Computed values

diamond cubic Si (Fd-3m), C on Si's site next to C on Si's site, net spin 1 μB at charge -1 and 0 μB at charge -2 | hybrid DFT (HSE06) (remark: the pair isn't bound at some charges) | generalized coordinate change ΔQ, charge states -1/-2: 0.92 amu^½ Å | maximum atomic displacement between charge states -1 and -2: 0.12 angstrom
α-quartz SiO₂ (P3₂21, No. 154), F_O-Hᵢ pair, overall spin moment 1 μB when the defect charge is -1, 0 μB when it is -2 | DD-r2SCAN (remark: it has rearranged away from the named sites; one charge is never the lowest (negative U); the pair isn't bound at some charges) | generalized coordinate change ΔQ, charge states -1/-2: 3.56 amu^½ Å | maximum atomic displacement between charge states -1 and -2: 0.67 angstrom
ZnO, Cu_Zn-v_Zn pair, overall spin moment 3 μB when the defect charge is 0, 2 μB when it is -1 | DFT (r2SCAN) | generalized coordinate change ΔQ, charge states 0/-1: 0.87 amu^½ Å | maximum atomic displacement between charge states 0 and -1: 0.08 angstrom
AlN, C_N-v_Al pair, overall spin moment 0 μB when the defect charge is 0, 1 μB when it is -1, metastable arrangement when it is -1 | hybrid DFT (HSE06) (remark: it has rearranged away from the named sites; one charge is never the lowest (negative U); the same atoms are lower as another defect) | generalized coordinate change ΔQ, charge states 0/-1: 1.11 amu^½ Å | maximum atomic displacement between charge states 0 and -1: 0.09 angstrom
zinc-blende GaP (F-43m), Cu on Ga's site, net spin 2 μB at charge 0 and 1 μB at charge -1 | DD-r2SCAN | generalized coordinate change ΔQ, charge states 0/-1: 1.50 amu^½ Å | maximum atomic displacement between charge states 0 and -1: 0.07 angstrom
O vacancy close to the Ge(001)/HfO₂ interface, 1.1 Å into the amorphous HfO2 from interface 2, the lower (001) face of Ge against HfO2, at a site bonded to 1 Ge + 1 Hf | hybrid DFT (HSE06) (remark: one site in one model; one charge is only metastable; includes a wider rearrangement of the stack; a nearby site is lower; a lower state of another sort isn't counted; not converged with the cell's size; this method missed its lab check; includes rebonding) | offset ΔQ of the potential energy minima in the configuration coordinate diagram, 0/-2: 36.3 amu^½ Å
zinc-blende SiGe (F-43m), P on Ge's site next to a vacancy of Ge, an ordered alloy, net spin 0 μB at charge +1 and 1 μB at charge 0, in a metastable form at charge 0 | DFT (r2SCAN) (remark: the same atoms are lower as another defect) | generalized coordinate change ΔQ, charge states +1/0: 3.84 amu^½ Å | maximum atomic displacement between charge states +1 and 0: 0.26 angstrom
HfZrO₄ (Pc, No. 7), C_O-Hᵢ pair, O position, neighbour shell 2 Hf + 2 Zr averaging 2.19 Å, spin moment 1 μB at q = -2, 0 μB at q = -3, metastable at q = -2 | DD-r2SCAN (remark: one charge is never the lowest (negative U)) | generalized coordinate change ΔQ, charge states -2/-3: 2.37 amu^½ Å | maximum atomic displacement between charge states -2 and -3: 0.11 angstrom
C (Fd-3m, No. 227), Sc_C defect, overall spin moment 0 μB when the defect charge is +1, 1 μB when it is 0 | hybrid DFT (HSE06) (remark: the spin is unsure; may be a broken-symmetry spin state) | generalized coordinate change ΔQ, charge states +1/0: 1.00 amu^½ Å | maximum atomic displacement between charge states +1 and 0: 0.13 angstrom
wurtzite GaN (P63mc), Sn on Ga's site next to interstitial H, net spin 0 μB at charge +2 and 1 μB at charge +1, in a metastable form at charge +2 | HISS (remark: one charge is never the lowest (negative U); the pair isn't bound at some charges) | generalized coordinate change ΔQ, charge states +2/+1: 4.69 amu^½ Å | maximum atomic displacement between charge states +2 and +1: 0.96 angstrom
regular Ge-Ge bond near the nitrided GeO₂/Ge(001) interface, layer: amorphous GeO₂, distance from interface 2: 0.1 Å, bonded atoms: 3 Ge + 1 O | hybrid DFT (HSE06) (remark: one site in one model; one charge is only metastable; this method missed its lab check; includes rebonding) | offset ΔQ of the potential energy minima in the configuration coordinate diagram, 0/-2: 17.0 amu^½ Å
monoclinic ZrO₂ (P2₁/c, No. 14), Ti_Zr defect, overall spin moment 1 μB when the defect charge is +1, 0 μB when it is 0 | HISS (remark: the same atoms are lower as another defect) | generalized coordinate change ΔQ, charge states +1/0: 2.81 amu^½ Å | maximum atomic displacement between charge states +1 and 0: 0.27 angstrom
interstitially incorporated H close to where an amorphous Al₂O₃ film meets bixbyite-phase In₂O₃(001), 4.9 Å deep in the amorphous Al₂O₃ measured from interface #2, number of bonds: 1 to O for charge +1 e, 2 to Al for charge -1 e | hybrid DFT (HSE06) (remark: one site in one model; one charge is only metastable; this method missed its lab check; includes rebonding) | offset ΔQ of the potential energy minima in the configuration coordinate diagram, +1/0: 10.2 amu^½ Å
corundum (Al₂O₃), Ga_Al-Hᵢ pair, overall spin moment 1 μB when the defect charge is -2, 0 μB when it is -3, metastable arrangement when it is -3 | hybrid DFT (HSE06) (remark: the pair isn't bound at some charges) | generalized coordinate change ΔQ, charge states -2/-3: 1.64 amu^½ Å | maximum atomic displacement between charge states -2 and -3: 0.14 angstrom
Cu₂O (Pn-3m, No. 224), Hᵢ defect, overall spin moment 0 μB when the defect charge is +1, 1 μB when it is 0, metastable arrangement when it is +1 | DFT (r2SCAN) | generalized coordinate change ΔQ, charge states +1/0: 1.41 amu^½ Å | maximum atomic displacement between charge states +1 and 0: 0.05 angstrom
Si on C's site near the interface of SiO2 on 4H-SiC(1-100), 2.1 Å into the 4H-SiC from interface 2, at a site bonded to 4 Si | hybrid DFT (HSE06) (remark: one site in one model; includes a wider rearrangement of the stack; its rebonding leaves an atom further out short of a bond; not converged with the cell's size; its depth differs with its charge; this method missed its lab check; includes rebonding) | offset ΔQ of the potential energy minima in the configuration coordinate diagram, +4/+2: 16.0 amu^½ Å